DFT results

Within r²SCAN, monoclinic In2Ga2AsP2Sb (P2) is found to have a highest zone-centre vibration of the computed cell of 312.3 cm⁻¹ and an energy of mixing from In2Ga2P3Sb and In2Ga2As3Sb in the Cmm2 structure of 2.511 meV/atom.

Within r²SCAN, monoclinic Pb4CdTe3Se2 (C2/m) is found to have a highest zone-centre vibration of the computed cell of 132.9 cm⁻¹.

rhombohedral Pb3GeO8 (R-3) was studied in r²SCAN, where its highest zone-centre vibration of the computed cell equals 649.0 cm⁻¹.

Hg2SnGeAsP3 (P1) was studied in r²SCAN, where its highest zone-centre vibration of the computed cell equals 355.2 cm⁻¹ and its energy of mixing from Hg2SnGeP4 and Hg2SnGeAs4 in the I-4 structure equals 2.711 meV/atom.

Within PET-OMat-S (machine-learned potential), cubic Zn-Pd-Cu compound Zn3PdCu4 (Im-3m) is found to have a highest zone-centre vibration of the computed cell of 240.7 cm⁻¹.

Within r²SCAN, Sn5Si3 (Cm) is found to have a highest zone-centre vibration of the computed cell of 347.7 cm⁻¹.

Within HSE, tetragonal rubidium vanadium fluoride Rb2VF4 (I4/mmm) (-0.5% biaxial strain parallel to (001)) is found to have a highest zone-centre vibration of the computed cell of 503.0 cm⁻¹, a largest spin moment on one atom of 2.438 μB, an energy relative to the unstrained cell of 0.309 meV/atom and a mean in-plane stress, positive in tension of -0.568 GPa.

Within r²SCAN, monoclinic In2GaPAs2 (Cm) is found to have a highest zone-centre vibration of the computed cell of 326.1 cm⁻¹.

Rb2TeS2F4 (C2/m) was studied in r²SCAN, where its highest zone-centre vibration of the computed cell equals 476.1 cm⁻¹.

In2Al4As3PSb2 (C2) was studied in HSE, where its highest zone-centre vibration of the computed cell equals 381.0 cm⁻¹ and its energy of mixing from InAl2P2Sb and InAl2As2Sb in the Imm2 structure equals 0.243 meV/atom.

Within r²SCAN, InAl7N5As2P (Pm) is found to have a highest zone-centre vibration of the computed cell of 721.3 cm⁻¹ and an energy of mixing from InAl7N5P3 and InAl7N5As3 in the Pm structure of 8.192 meV/atom.

Within rVV10, monoclinic cadmium sulfide CdS (C2) is found to have a highest zone-centre vibration of the computed cell of 292.1 cm⁻¹.

Within MACE-MPA-0 (machine-learned potential), CsRbSrSe2O8 (R3m) is found to have a highest zone-centre vibration of the computed cell of 832.6 cm⁻¹.

Within GGA-PBEsol, orthorhombic Be4Te3O (Amm2) is found to have a highest zone-centre vibration of the computed cell of 666.1 cm⁻¹.

Within HSE, orthorhombic Cu2ZnSnSe2S2 (Cmm2) is found to have a highest zone-centre vibration of the computed cell of 322.9 cm⁻¹ and an energy of mixing from Cu2ZnSnS4 and Cu2ZnSnSe4 in the P-42m structure of 6.847 meV/atom.

tetragonal CdSiN2 (I-42d) was studied in GGA-PBEsol, where its highest zone-centre vibration of the computed cell equals 894.9 cm⁻¹.

zinc-blende AlP was studied in r²SCAN, where its highest zone-centre vibration of the computed cell equals 439.3 cm⁻¹.

Within r2SCAN+D3(BJ), monoclinic K2ThIBr5 (Cm) is found to have a highest zone-centre vibration of the computed cell of 178.2 cm⁻¹ and an energy of mixing from K2ThI6 and K2ThBr6 in the P-31m structure of 0.286 meV/atom.

orthorhombic Rb2NbSeBr3Cl2 (Fmm2) was studied in r²SCAN, where its highest zone-centre vibration of the computed cell equals 342.1 cm⁻¹ and its energy of mixing from Rb2NbSeCl5 and Rb2NbSeBr5 in the I4mm structure equals -1.950 meV/atom.

orthorhombic Sr-Mg-Hf-Pt compound SrMgHfPt2 (F222) was studied in MACE-MPA-0 (machine-learned potential), where its highest zone-centre vibration of the computed cell equals 262.9 cm⁻¹.

PtPdCo2 (Cmmm) was studied in EAM (force field), where its highest zone-centre vibration of the computed cell equals 274.9 cm⁻¹.

Within r2SCAN+rVV10, monoclinic Ge6SeS5 (Cm) is found to have a highest zone-centre vibration of the computed cell of 335.9 cm⁻¹ and an energy of mixing from GeSe and GeS in the R-3m structure of 1.175 meV/atom.

monoclinic Mg2Hf3GeO10 (Cm) was studied in r²SCAN, where its highest zone-centre vibration of the computed cell equals 767.1 cm⁻¹ and its energy of mixing from MgGe2O5 and MgHf2O5 in the Cmcm structure equals 29.20 meV/atom.

monoclinic CdHgSb2As2 (Pm) was studied in PET-OMat-S (machine-learned potential) (remark: doubtful: it relaxed to a cell whose proportions differ from the given one's by over 8%), where its highest zone-centre vibration of the computed cell equals 201.5 cm⁻¹ and its energy of mixing from HgSbAs and CdSbAs in the R3m structure equals 15.59 meV/atom.